[DFT-r2SCAN] GaAl2PSb2 in Imm2, (100) surface, 10.5 Å film: ionization energy = 5.26 eV
[DFT-r2SCAN] SnMgCs2Te4(100) surface in I-42m, tetragonal, 9.0 Å slab: ionization energy = 5.58 eV
[vdW-DF-cx] RhInBr6 in C2, monoclinic, free-standing 2D crystal, 2 layers thick: ionization energy = 6.40 eV
[r²SCAN+D4] CdMgSSe(010) surface in Cm, monoclinic, 10.4 Å slab: ionization energy = 6.33 eV
[DFT-HSE06] La2RbCsO4(11-20) surface in P-6m2, hexagonal, 5.6 Å slab: ionization energy = 3.05 eV
[DFT-r2SCAN] HgRbF2Br(010) surface in P21/m, monoclinic, 4.8 Å slab: ionization energy = 6.39 eV
[DFT-r2SCAN] Pd2Se3, Se(Pd)⁰ in a sheet, 20-atom supercell: ionization energy = 4.83 eV
[DFT-PBEsol] Al2B3P4As in R3m, (11-20) surface, 6.9 Å film: ionization energy = 5.41 eV
[DFT-HSE06] PtFeO2 in R-3m, (11-20) surface, 5.6 Å film: ionization energy = 5.19 eV
[r²SCAN+D3(BJ)-ATM] ThOI2 in R3m, rhombohedral, free-standing 2D crystal, 4 layers thick: ionization energy = 6.04 eV
[DFT (LDA)] Sc4YN5(100) surface in I4/m, tetragonal, 14.4 Å slab: ionization energy = 3.83 eV
[HISS] Y2SSeH2(11-20) surface in P-3m1, trigonal, 3.8 Å slab: ionization energy = 6.69 eV
[DFT-HSE06] Zn2Cd3S5(100) surface in Imm2, orthorhombic, 7.9 Å slab: ionization energy = 6.64 eV
[HISS] BeZnS2 in Cm, (010) surface, 9.0 Å film: ionization energy = 7.33 eV
[BLYP+D3(BJ)] BiMgCs(100) surface in P4/nmm, tetragonal, 5.0 Å slab: ionization energy = 1.82 eV
[DFT (LDA)] Cd4MgSe5(100) surface in I-4, tetragonal, 19.1 Å slab: ionization energy = 5.72 eV
[r²SCAN+D3(BJ)] Cd2BeSeTe2(100) surface in I-4m2, tetragonal, 10.6 Å slab: ionization energy = 5.36 eV
[DFT-r2SCAN] SrZnO2 in Pna21, (100) surface, 9.4 Å film: ionization energy = 3.69 eV
[DFT-r2SCAN] HfSn2F8, free-standing 2D crystal: ionization energy = 6.75 eV
[HSEsol] GaCuOS(001) surface in P21/c, monoclinic, 14.7 Å slab: ionization energy = 5.68 eV
[SOGGA] Ga4NP2Sb(11-20) surface in P3m1, trigonal, 9.5 Å slab: ionization energy = 4.59 eV
[HISS] Sn2Ge3C in Imm2, (100) surface, 3.9 Å film: ionization energy = 5.13 eV
[SCAN+rVV10] CuNbTe2(010) surface in P21/m, monoclinic, 7.5 Å slab: ionization energy = 4.70 eV
[DFT (LDA)] ZnSnSSe in P3m1, trigonal, free-standing 2D crystal, 1L nanosheet (remark: doubtful): ionization energy = 5.82 eV
[DFT-r2SCAN] RhCaSb2(11-20) surface in R3m, rhombohedral, 8.5 Å slab: ionization energy = 3.86 eV
[DFT-r2SCAN] SiSn(100) surface in C2, monoclinic, H-terminated 3.8 Å slab: ionization energy = 6.00 eV
[HSE12] ZnNaKO2(001) surface in C2/c, monoclinic, 6.7 Å slab: ionization energy = 4.88 eV
[DFT (LDA)] Ti2N2O(010) surface in Cmc21, orthorhombic, 12.0 Å slab: ionization energy = 5.02 eV
[DFT (LDA)] AsO2 (arsenic dioxide), free-standing 2D crystal: ionization energy = 8.45 eV
[TASK] Bi2SSeI2 in Pm, monoclinic, free-standing 2D crystal, 2 layers thick (remark: doubtful): ionization energy = 6.30 eV
[DFT-r2SCAN] HgCdS2(100) surface in P-4m2, tetragonal, 18.6 Å slab: ionization energy = 5.96 eV
[rMS-RPBEl] SiGe(001) surface in Pnnm, orthorhombic, H-terminated 7.9 Å slab: ionization energy = 4.63 eV